Simulation summary

DFT-r2SCAN predicts that AlNi4La2Si3 in No. 115 has a reflectance (450 nm) of 43 %, a reflectance (550 nm) of 47 %, a reflectance (633 nm) of 48 % and a reflectance (650 nm) of 48 %.